Computed values

With PBEsol, we obtain for N12 P6 S1 Zn4 (space group I-43m) (uniaxial strain ε = -4.5% along [111]) a calculated band-gap energy of 4.19 eV.
Calculations on B2 Fe5 Zr1 (space group Immm) (nonmagnetic calculation) with r2SCAN yield a calculated band-gap energy of 0.00 eV.
With BEEF-vdW, we obtain for Se8 Ta1 Ti3 (space group P-3m1) a calculated band-gap energy of 0.00 eV.
Calculations on GeS2 (germanium disulfide) (space group I-42d) (uniaxial strain ε = +3% along [001]) with HSE06 yield a calculated band-gap energy of 3.76 eV. When unstrained GeS2 (amorphous) is measured, the optical gap is 3.15 eV.
Calculations on Sn3Ge12Pb (space group P3m1) (-1% uniaxial strain along [11-20]) with PBEsol yield a calculated band-gap energy of 0.00 eV.
With HSE06@PBE, we obtain for Al6 As1 P5 (space group Cm) a calculated band-gap energy of 2.23 eV.
With HSE06, we obtain for C6 Nb2 Si3 W1 (space group P3m1) a calculated band-gap energy of 0.00 eV.
Calculations on F6 In1 Tl1 (space group R-3) with HSE06 (remark: doubtful: it relaxed to a cell whose proportions differ from the given one's by over 8%) yield a calculated band-gap energy of 4.56 eV.
With HSE06, we obtain for ordered Mo0.5W0.5N2 (space group P-6m2) ((11-20) biaxial strain, ε_∥ = +3%, ε_⊥ = 0) a calculated band-gap energy of 1.35 eV.
With HSE06, we obtain for Sc3Y4BN8 (space group P3m1) a calculated band-gap energy of 0.61 eV.
With HSE06, we obtain for SrAsH (space group R3m) (+1.5% biaxial strain in the (0001) plane) a calculated band-gap energy of 1.41 eV.
Calculations on Nb2 Re2 S7 Te1 (space group Pm) with HISS yield a calculated band-gap energy of 1.10 eV.
Calculations on O12 Tl6 W1 (space group R-3) with mBJ yield a calculated band-gap energy of 1.36 eV.
With HSE06, we obtain for Cd1 Cs4 Mg1 Sn2 (space group Cm) a calculated band-gap energy of 0.72 eV.
Calculations on L12 TiCo3 ((110) biaxial strain, ε_∥ = +3%, ε_⊥ = 0) with WC yield a calculated band-gap energy of 0.00 eV.
Calculations on Nb2O5 (niobium pentoxide) (space group Pmma) (under biaxial strain of +1% in the (001) plane) with HSE06 yield a calculated band-gap energy of 2.63 eV. Experimentally, unstrained Nb2O5 (phase not stated) has a band gap of 3.41 eV.
With HSE06, we obtain for C3 Ge5 Si7 Zr1 (space group R3m) a calculated band-gap energy of 0.00 eV.
Calculations on S (sulfur) (space group P3_221) (at 1 gigapascals) with OFR2 yield a calculated band-gap energy of 2.24 eV. Measurements on S (native sulfur, Fddd) at ambient pressure find a band gap of 2.6 eV (approximate).
Calculations on Ag2SbAlSe4 (space group Ama2) with HSE06 yield a calculated band-gap energy of 0.35 eV.
With HSE06, we obtain for Au3 Zr1 (space group Pmmn) a calculated band-gap energy of 0.00 eV.
Calculations on CoRh (space group Pnma) with PBEsol+DMFT yield a calculated band-gap energy of 0.00 eV.
With PBEsol, we obtain for Cu2 Mg1 S2 Se1 Si1 Te1 (space group Cm) (Cm configuration, 67% heteroatomic pairs) a calculated band-gap energy of 0.99 eV.
Calculations on Zr2AgNi3In2 (space group P-4m2) with rev-vdW-DF2 yield a calculated band-gap energy of 0.00 eV.
Calculations on TaNb6 (space group I4/mmm) (+0.8% biaxial strain in the (001) plane) with HSE06 yield a calculated band-gap energy of 0.00 eV.